{"compound": "gaseous AsH2(OMe)", "system": "name: methoxyarsine", "method": "G0W0@ωB97X-D3(BJ)//ωB97X-D3(BJ)", "binding energy of occupied level 1 (counted from the highest, with levels of like energy grouped) [eV]": 10.4, "binding energy of occupied level 2 (counted from the highest, with levels of like energy grouped) [eV]": 10.7, "binding energy of occupied level 3 (counted from the highest, with levels of like energy grouped) [eV]": 11.8, "binding energy of occupied level 4 (counted from the highest, with levels of like energy grouped) [eV]": 13.2, "binding energy of occupied level 5 (counted from the highest, with levels of like energy grouped) [eV]": 15.5, "binding energy of occupied level 6 (counted from the highest, with levels of like energy grouped) [eV]": 15.7}
{"compound": "baddeleyite-type HfO₂", "system": "V_O-V_O associate, on the O site with 4 Hf neighbours at a mean 2.20 Å and the O site with 3 Hf neighbours at a mean 2.08 Å, net spin 0 μB at charge +2 and 1 μB at charge +1, in a metastable form at charge +2", "method": "HSE06 + one-dimensional multiphonon theory", "remark": "the pair isn't bound at some charges; other routes probably dominate; depends on where the coupling is taken; such values missed their lab check badly, and real capture can be far faster", "direct multiphonon capture cross-section at 300 K (electron capture at charge +2) [cm²]": 1.4e-18, "direct multiphonon capture cross-section at 150 K (electron capture at charge +2) [cm²]": 3.6e-19, "direct multiphonon capture cross-section at 450 K (electron capture at charge +2) [cm²]": 6.2e-18, "direct multiphonon capture coefficient at 300 K (electron capture at charge +2) [cm³/s]": 1.3e-11, "activation energy of the capture cross-section near 300 K (electron capture at charge +2) [eV]": 0.08}
{"compound": "hcp Ru (10-12)[1-210] symmetric tilt grain boundary containing Sb", "system": "one solute atom per 0.69 nm²", "method": "RPBE", "remark": "only its sign in r2SCAN was checked against measurements", "Rice-Wang change in the work of separation per solute atom (negative if embrittling) (solute left where the cleavage finds it) [eV]": -0.98}
{"compound": "initially bare anatase TiO₂(001) surface at an adsorbed HBr coverage of 5.5 nm⁻²", "system": "1.28 nm² cell", "method": "r2SCAN+rVV10", "remark": "a rebuilt layer, which a real surface needn't reach; the starting surface has a lower form", "highest occupied level of the slab's upper half (relative to vacuum) [eV]": -7.12, "lowest unoccupied level of the slab's upper half (relative to vacuum) [eV]": -5.83}
{"compound": "diamond cubic Si", "space_group": "Fd-3m", "system": "Sn on Si's site next to Zn on Si's site, net spin 1 μB at charge -1 and 0 μB at charge -2", "method": "HSE06 hybrid DFT", "remark": "from an extrapolated curve; such barriers missed their lab check, and real ones can be far lower", "classical capture barrier from the configuration-coordinate curves (hole capture at charge -2) [eV]": 1.87}
{"compound": "clean Si(001)-2×1 whose outermost atomic layer is Ge", "system": "neutral Te atom on Si's site, 2.36 nm² cell", "method": "r2SCAN+rVV10", "mean length of the Te atom's bonds to the host (in the second atomic layer) [Å]": 2.67, "mean length of the Te atom's bonds to the host (in the third atomic layer (between the dimer rows)) [Å]": 2.67, "mean length of the Te atom's bonds to the host (in the fourth atomic layer (between the dimer rows)) [Å]": 2.66, "mean length of the Te atom's bonds to the host (in the sixth atomic layer) [Å]": 2.63, "mean length of the Te atom's bonds to the host (in the ninth atomic layer) [Å]": 2.65}
{"compound": "alpha-quartz SiO2", "space_group": "P3221", "system": "interstitial K, charge 0, spin 1/2, about C1 symmetry, nucleus: O with 2 Si at 1.59 to 1.72 Å and 1 K at 2.46 Å, 1.72 Å from the atom with the most spin", "method": "HSE06 hybrid DFT", "remark": "this charge is never the stable one", "principal ¹⁷O hyperfine value (smallest in size) [MHz]": -22.4, "principal ¹⁷O hyperfine value (middle in size) [MHz]": -22.7, "principal ¹⁷O hyperfine value (largest in size) [MHz]": -30.3, "core-polarization part of the isotropic ¹⁷O hyperfine coupling [MHz]": 1.41}
{"compound": "rutile GeO₂:W (P42/mnm) with W_Ge on 6.25% of Ge sites, 2.2×10²¹ cm⁻³", "system": "periodic array of neutral dopants, at the undoped r2SCAN lattice, site symmetry mmm, no spin-orbit coupling", "method": "HSE06 on r2SCAN geometries", "remark": "not checked against measurements; another form is close in energy, and other methods may prefer it; other states lie between the host-like edges", "calculated gap between the doped cell's filled and empty bands (at the sampled k-points) [eV]": 0.866}
{"compound": "O vacancy with added NH near the interface of amorphous Al2O3 on ZnO(11-20)", "system": "0.5 Å into the amorphous Al2O3 from interface 1", "method": "HISS", "remark": "one site in one model; a lower structure may be missing; its depth differs with its charge; not checked against measurements", "binding energy (positive if bound) relative to a free NH radical (charge +2 before and after) [eV]": 1.50, "binding energy (positive if bound) relative to a free NH radical (Fermi level at the VBM of ZnO) [eV]": 1.50, "binding energy (positive if bound) relative to a free NH radical (Fermi level at mid-gap of ZnO) [eV]": 1.50}
{"compound": "Ag at an Ta site in a-Ta₄N", "system": "mean over sites", "method": "PBEsol on r2SCAN geometries", "remark": "not checked against measurements; a learned potential made the glass; only 2 sites gave a value; sites were chosen for an easy hop of the host's atom", "binding energy to a neighbouring Ta vacancy (positive if they attract) [eV]": 0.05}
{"compound": "GaN(10-10), with one OH on each top Ga and one H on each top N, after adsorbing 8.1 HF per nm²", "system": "reaction HF(g) → HF(surface, split or whole), 0.99 nm² cell", "method": "RPBE//r2SCAN+rVV10", "remark": "not checked against measurements; a rebuilt layer, which a real surface needn't reach", "mean reaction energy (from zero up to this coverage) [eV]": -0.73, "mean reaction energy (from 6.1 per nm² up to this coverage) [eV]": -0.68}
{"compound": "amorphous oxide of Ga and Zn in the atomic ratio 1:1", "system": "36 Zn atoms, defect-free, quenched sample 6", "method": "HSE06 on r2SCAN geometries", "remark": "such values missed their lab check; a learned potential made the glass", "mean size of the quadrupole coupling C_Q of ⁶⁷Zn (over all) [MHz]": 21.5, "mean size of the quadrupole coupling C_Q of ⁶⁷Zn (over the 32 bonded to 4 O) [MHz]": 21.1, "mean size of the quadrupole coupling C_Q of ⁶⁷Zn (over the 3 bonded to 5 O) [MHz]": 16.8}
{"compound": "SiC", "space_group": "F-43m, cubic", "system": "in shear on (110) along [1-10], other stresses relaxed", "method": "r2SCAN meta-GGA", "true shear stress (at 42% shear strain) [GPa]": 42.5, "true shear stress (at 45.5% shear strain) [GPa]": 44.0, "true shear stress (at 49% shear strain) [GPa]": 45.2, "true shear stress (at 52.5% shear strain) [GPa]": 44.4, "true shear stress (at 56% shear strain) [GPa]": 39.6}
{"compound": "c-In₂O₃", "system": "C_O-Sn_In associate, charge 0, spin 1/2, on the In site with 6 O at a mean 2.18 Å, about C1 symmetry, nucleus: O with 4 In at 2.16 to 2.21 Å, 2.91 Å from the atom with the most spin", "method": "r2SCAN on HSE06 geometries", "remark": "in a test radical the isotropic part was over 25% off the all-electron value", "isotropic ¹⁷O hyperfine coupling a [MHz]": -23.2, "axial ¹⁷O hyperfine coupling b (A∥ = a + 2b) [MHz]": -7.75}
{"compound": "3C-GaP", "system": "Au_Ga center, charge -2, atom: P with 3 Ga at 2.31 Å and 1 Au at 2.39 Å, 2.4 Å from the defect", "method": "r2SCAN ΔSCF", "remark": "such values missed their lab check, which had only other elements; one k-point can split like atoms by about 0.3 eV", "core-level P 2p binding-energy shift (relative to the perfect crystal) [eV]": -0.96, "initial-state part of the P 2p shift (relative to the perfect crystal) [eV]": -0.94, "final-state (screening) part of the P 2p shift (relative to the perfect crystal) [eV]": -0.02}
{"compound": "amorphous phase of In-Ga-Zn-O with 3:2:1 cation stoichiometry", "system": "H atom (neighbours Zn at 1.85 Å (which has 3 O), In at 1.90 Å (4 O); nearest O at 2.71 and 2.71 Å) at an O vacancy holding one H (charge +1; as H on metal; the missing O was bonded to 1 In, 1 Ga and 2 Zn; nearest metals In at 2.0 Å, Zn at 2.1 Å, Zn at 2.3 Å, Ga at 2.5 Å and In at 3.6 Å)", "method": "r2SCAN meta-GGA", "remark": "such values missed their lab check, which had only other elements; a learned potential made the glass; includes a lasting rearrangement of the glass", "quadrupole coupling C_Q of ²H [MHz]": 0.042, "field-gradient asymmetry η": 0.23}
{"compound": "TiO₂:Ga,Sb (rutile, 1 Ga_Ti + 1 Sb_Ti in 16 f.u.)", "system": "lowest arrangement found, stress-free, space group Fmm2, the ideal rutile cell's axes a ≤ b", "method": "PBEsol on r2SCAN+rVV10 geometries", "remark": "not checked against measurements", "mean Born effective charge of Ga along a [e]": 3.96, "mean Born effective charge of Ga along b [e]": 3.96, "mean Born effective charge of Ga along c [e]": 3.97, "mean Born effective charge of O along a [e]": -2.96, "mean Born effective charge of O along b [e]": -2.96, "mean Born effective charge of O along c [e]": -3.57}
{"compound": "loss of one H atom from adsorbed CH₃CH₂I to the Mo(110) surface, leaving CH₂CH₂I* and H*, at a bromine precoverage of 5.3 atoms per nm²", "system": "1.12 nm² cell", "method": "rev-vdW-DF2", "remark": "the layer rearranges into a higher form than its reference, and a lower one may exist; the saddle is mainly another motion than the bond's breaking; further bonds break past the saddle", "C-H distance in the transition state (breaking bond) [Å]": 1.17, "magnitude of the transition state's imaginary frequency (rigid slab) [cm-1]": 74, "net Bader charge on the adsorbate in the transition state [e]": -0.28, "zero-point correction to the forward barrier [eV]": -0.10}
{"compound": "reaction Ir(EtCp)(CO)2* → Ir(EtCp)(CO)* + CO* on Ir(111) precovered with 5.6 NH per nm²", "system": "1.61 nm² cell", "method": "harmonic transition-state theory on optB88-vdW//rev-vdW-DF2", "remark": "the same calculation in rev-vdW-DF2 missed its lab check on clean surfaces' barriers; the layer rearranges into a higher form than its reference, and a lower one may exist; an adsorbate's ring lies on the surface, and has nearly left its metal; the layer has a lower arrangement that the search missed; the barrier may be too high, as the path starts above the reactants' lowest state; the search may have missed a lower arrangement of the layer; may be too fast, as any rise to the separated fragments isn't counted", "log10 of the forward rate constant in s⁻¹ (200 °C)": 2.4, "log10 of the forward rate constant in s⁻¹ (300 °C)": 4.4, "log10 of the forward rate constant in s⁻¹ (400 °C)": 5.7}
{"compound": "hydroxylated hexagonal La₂O₃(0001) (10.0 OH/nm²)", "system": "C atom (in C6H16N2Zr; bonded to 3 H and N; one of 2 alike) of the adsorbed product of the step O-H* + O-Zr(NEtMe)3* → (O)2Zr(NEtMe)2* + HNEtMe (earlier: Zr(NEtMe)4 binds at O-H and loses NEtMe as HNEtMe), coverage 0.83 per nm²", "method": "r2SCAN ΔSCF on r2SCAN+rVV10 geometries", "remark": "not checked against measurements; one of several forms of this termination; the surface is metastable, as it has a lower form; the product may have lower forms; a little less sure, as it converged slowly", "core-level C 1s binding-energy shift (relative to C bonded to 3 H and N in gaseous Zr(NEtMe)4, a mean over 4 such atoms) [eV]": -1.74, "final-state (screening) part of the C 1s shift (relative to C bonded to 3 H and N in gaseous Zr(NEtMe)4, a mean over 4 such atoms) [eV]": -0.77}
{"compound": "MoSi₂(110) surface step CH₃CCH₂(a) → CH₂CCH₂(a) + H(a) (tetragonal phase, Mo/Si-terminated)", "method": "r2SCAN+rVV10//rev-vdW-DF2", "remark": "not checked against measurements", "reaction energy (each species adsorbed separately) [eV]": 0.09}
{"compound": "YF₃(010) surface", "system": "ligand transfer F* + TiCl4 → Cl* + TiFCl3, which hands Cl to a top Y atom (originally bonded to 8 F), 1.66 nm² cell", "method": "transition-state theory on rev-vdW-DF2//r2SCAN+rVV10", "remark": "r2SCAN+rVV10 missed its lab check on barriers; a higher saddle may lie on the way; a lower path may exist; the products lie above the transition state; the saddle may be that of another motion", "log10 of the rate of crossing the barrier in s⁻¹ (from the gas at 1 Torr, per free site, 150 °C)": 2.1, "log10 of the rate of crossing the barrier in s⁻¹ (from the gas at 1 Torr, per free site, 250 °C)": 1.9, "log10 of the rate of crossing the barrier in s⁻¹ (from the gas at 1 Torr, per free site, 350 °C)": 1.7, "log10 of the rate constant of crossing the barrier in s⁻¹ (from the adsorbed state, 150 °C)": 6.1, "log10 of the rate constant of crossing the barrier in s⁻¹ (from the adsorbed state, 250 °C)": 7.3, "log10 of the rate constant of crossing the barrier in s⁻¹ (from the adsorbed state, 350 °C)": 8.2}
{"compound": "TiTaN₂", "space_group": "I4₁/amd, tetragonal", "system": "Rh_N center, an ordered alloy", "method": "PBEsol on r2SCAN geometries", "remark": "not checked against measurements", "solution energy (against bulk Rh and N2) [eV]": 6.12}
{"compound": "reaction Cu(P(CH3)3)(Cp)* → Cu(P(CH3)3)* + (Cp)* on Al-terminated θ-CuAl2(001) precovered with 6.0 C2H5 per nm²", "system": "1.83 nm² cell", "method": "r2SCAN+rVV10//rev-vdW-DF2", "remark": "the same calculation in rev-vdW-DF2 missed its lab check on clean surfaces' barriers; the saddle has no imaginary mode on a rigid slab; the surface itself rearranges; the layer rearranges into a higher form than its reference, and a lower one may exist; the search may have missed a lower arrangement of the layer; getting through the layer probably has a higher barrier", "energy of the transition state relative to the gas-phase reactant [eV]": 1.05}